Computed values

r2SCAN-L gives the Va<sub>Pb</sub><sup>0</sup> defect (next to 1 S and 5 Se) in Pb<sub>8</sub>SSe<sub>6</sub>Te (Cmmm) (supercell size: 32 atoms, reference: pure elements) (remark: doubtful: it includes the strain energy of another functional's geometry) a formation energy of 2.55 eV.
r2SCAN+D3(BJ) gives the (110) PtPdTe<sub>4</sub> surface (C2/m) (4.0 Å thick) a density of states N(E) averaged over approximately E<sub>F</sub> ± 0.2 eV of 0.653 states/eV per atom.